formula & system & method & remark & result \\
\hline
HF-covered AlN(10-10) (1.1 HF/nm², initially bare) & periodic surface cell, 0.93 nm² in area & r²SCAN+rVV10 & from a provisional projection & mean ICOHP of the intact back bonds to Al before the modification (surface N bonded to 1 H of the added atoms) -6.81 eV; mean ICOHP of the intact back bonds to Al after the modification (surface N bonded to 1 H of the added atoms) -5.47 eV \\
hydroxylated (0001) surface of α-Al2O3, carrying 15.3 bridging OH per nm², with 4.4 HCl per nm² adsorbed & periodic surface cell, 1.37 nm² in area & r²SCAN+rVV10 & from a provisional projection & mean ICOHP of the intact back bonds to Al before the modification (surface O bonded to 1 H of the added atoms) -5.18 eV; mean ICOHP of the intact back bonds to Al after the modification (surface O bonded to 1 H of the added atoms) -3.94 eV \\